Computed values

According to PET-MAD corrected by r2SCAN+rVV10, by classical dynamics, F11 Pb3 Ta1 (space group Fmmm, No. 69) (element: F, temperature: 800, vacancies: 0) has a log₁₀ of the MD-simulated 800 K F self-diffusivity D* (defect-free lattice, DFT-corrected machine-learning potential, may be an upper limit) of -5.58 cm²/s and a log F-ion conductivity (or upper bound) of the defect-free crystal at 800 K of -0.56 log₁₀ of S/cm.